DFT results

Within DFT (PBE), magnesium monoxide (MgO) (Pm-3n, cubic) is found to have a lattice constant a of 5.627 Å, a ρ_calc of 2.254 g/cm^3, an average distance from each atom to its closest neighbor of 1.989 Å, a d_min(O–first shell) of 1.989 Å and a maximum distance from O to its first-shell neighbors of 1.989 Å. In the lab, MgO (periclase, cubic, Fm-3m) shows a density of 3.6 g/cm³.